At the HSE06 hybrid DFT level, the Cr_Sn defect in cassiterite (tin(IV) oxide) (charge +2, spin 1, about C2v symmetry, nucleus: Sn with 6 O at 2.02 to 2.24 Å, 3.58 Å from the atom with the most spin, mean of 2 alike) (remark: the isotropic part lacks core polarization) shows a smallest-magnitude ¹¹⁹Sn A-tensor principal component of -26.2 MHz, an intermediate-magnitude principal value of the ¹¹⁹Sn hyperfine tensor of -26.2 MHz and a largest-magnitude principal value of the ¹¹⁹Sn hyperfine tensor of -28.8 MHz.